[HSE06] monoclinic ordered Sn0.4Ge0.6 (space group C2/m), Si_Ge center (site 2 of 3), substituted fraction x = 1/18: substitution energy = 0.21 eV
[LDA] Sc3NiZn2 (space group P4/mmm): density of states N(E) averaged over approximately E_F ± 0.2 eV = 0.798 states/eV per atom